Compound  Theory  Remark  Result
CHCHCHCHCHO* → CCHCHCHCHO* + H* on Ni(111)  optB88-vdW//rev-vdW-DF2  not checked against measurements  reaction energy (each species adsorbed separately) -0.01 eV
a single Ru adatom on one layer of pseudomorphic Zn on Cu(111)  RPBE  not checked against measurements; the adatom is metastable, as it's lower once it enters or rearranges the surface; functionals disagree on its spin; the added element's arrangement is assumed  hopping diffusion barrier in the easiest direction 0.417 eV